First-principles data

* CdZn4Se4S (space group Imm2): r2SCAN+rVV10 formation energy per atom -0.8 eV atom⁻¹
* Br1 Dy1 F2 (space group R-3m, no. 166): HSE06+D3 formation energy per atom -3.6 eV atom⁻¹